Computed values

## Al2NbC3 [Immm, orthorhombic]
DFT-PBE results
V/N: 10.4 Å³/atom